First-principles data

SrHf2CoP4 in P3m1, no. 156 | r²SCAN (remark: the magnetic order is undecided) | largest atomic moment: 0.67 μB | magnetisation: 0.03 T | size of the spin polarisation at Fermi level: 7 % | lead of parallel spins over the best other order: 0.0 meV per magnetic atom